DFT results

With r2SCAN meta-GGA, we obtain for Cu2Mn2SiTe5 [C2] a density of 5.36 g/cc and a cohesive energy of 3.31 eV per atom.
Calculations on NbVF6 [P312] with r²SCAN+U yield a density of 4.03 g/cc and an E_compound − E_competing phases of 11 meV per atom.
Calculations on YCo2O4 [I4_1/a, #88] with r2SCAN meta-GGA yield a density of 6.03 g/cc, an E_compound − E_competing phases of 102 meV per atom and a cohesive energy of 5.70 eV per atom.
Calculations on HgZn2F6 [Pmn21] with r2SCAN meta-GGA yield a density of 6.57 g/cc, an E_compound − E_competing phases of 29 meV per atom and a cohesive energy of 3.20 eV per atom.
With r²SCAN+rVV10, we obtain for RbGd3O4F2 [P-3] a density of 6.89 g/cc, an E_compound − E_competing phases of 80 meV per atom and a cohesive energy of 6.33 eV per atom.
Calculations on ZrSiB [Cmcm] with r2SCAN meta-GGA yield a density of 5.07 g/cc, an E_compound − E_competing phases of 245 meV per atom, a cohesive energy of 6.13 eV per atom and a N(EF) of 0.32 per eV per atom.
Calculations on Sr2NiRuO6 [Fm-3m, #225] with r²SCAN+U yield a density of 5.95 g/cc, an E_compound − E_competing phases of 12 meV per atom and a N(EF) of 0.42 per eV per atom.
Calculations on V2MnSi6 [C222] with r2SCAN meta-GGA yield a density of 4.96 g/cc, an E_compound − E_competing phases of 16 meV per atom, a cohesive energy of 4.88 eV per atom and a N(EF) of 0.24 per eV per atom.
With r²SCAN+rVV10, we obtain for LiHo(CN2)2 [C2/m] a density of 4.23 g/cc and an E_compound − E_competing phases of 23 meV per atom.
With GGA-PBE, we obtain for HfFe5 [F-43m, #216] a density of 9.67 g/cc, an E_compound − E_competing phases of 7 meV per atom, a cohesive energy of 5.33 eV per atom and a N(EF) of 0.67 per eV per atom.
With r2SCAN meta-GGA, we obtain for TiVRe2 [Fm-3m, #225] a density of 13.66 g/cc, a cohesive energy of 6.56 eV per atom and a N(EF) of 0.50 per eV per atom.
Calculations on Ti13Al3H4 [Im-3m, #229] with r2SCAN meta-GGA yield a density of 4.31 g/cc, an E_compound − E_competing phases of 22 meV per atom, a cohesive energy of 4.37 eV per atom and a N(EF) of 0.72 per eV per atom.
With r2SCAN meta-GGA, we obtain for LuOBr (lutetium oxide bromide) [R-3m, #166] a density of 7.28 g/cc.
Calculations on SrCuGe2O6 [C2/c] with r²SCAN+rVV10 yield a density of 5.25 g/cc, an E_compound − E_competing phases of 31 meV per atom and a cohesive energy of 5.11 eV per atom.
With GGA-PBE, we obtain for KCuMnS3 [Cmcm, #63] a density of 3.48 g/cc, an E_compound − E_competing phases of 38 meV per atom, a cohesive energy of 3.57 eV per atom and a N(EF) of 0.25 per eV per atom.
Calculations on Na2Pd3H8 [Cmmm, #65] with r2SCAN meta-GGA yield a density of 5.28 g/cc, an E_compound − E_competing phases of 26 meV per atom, a cohesive energy of 2.77 eV per atom and a N(EF) of 0.14 per eV per atom.
Calculations on CeCo2Si2 [I4/mmm, #139] with GGA-PBE yield a density of 6.88 g/cc, an E_compound − E_competing phases of -46 meV per atom, a cohesive energy of 5.47 eV per atom and a N(EF) of 1.26 per eV per atom.
Calculations on kyawthuite (bismuth antimonate) with r2SCAN meta-GGA yield a density of 8.32 g/cc, an E_compound − E_competing phases of -73 meV per atom and a cohesive energy of 4.21 eV per atom.
Calculations on Y3Os8B6 [Fmmm, #69] with GGA-PBE yield a density of 13.20 g/cc, an E_compound − E_competing phases of 40 meV per atom, a cohesive energy of 7.27 eV per atom and a N(EF) of 0.67 per eV per atom.
Calculations on Ni5Si2Te8 [R-3m] with r2SCAN meta-GGA yield a density of 7.07 g/cc, an E_compound − E_competing phases of 26 meV per atom, a cohesive energy of 3.62 eV per atom and a N(EF) of 0.51 per eV per atom.
With r²SCAN+rVV10, we obtain for TbTe3 (terbium tritelluride) [Cmcm, #63] a density of 7.46 g/cc, an E_compound − E_competing phases of -23 meV per atom and a N(EF) of 0.19 per eV per atom.
Calculations on Ba3HgCd5P6 [P31m, #157] with r²SCAN+rVV10 yield a density of 5.94 g/cc, an E_compound − E_competing phases of 19 meV per atom and a cohesive energy of 3.07 eV per atom.
Calculations on CsSrBi [P6_3/mmc, #194] with r²SCAN+rVV10 yield a density of 5.91 g/cc, an E_compound − E_competing phases of 75 meV per atom and a cohesive energy of 2.59 eV per atom.
Calculations on Cs2BaTe2 [C2/c] with r2SCAN meta-GGA yield a density of 3.57 g/cc, an E_compound − E_competing phases of 110 meV per atom and a cohesive energy of 3.07 eV per atom.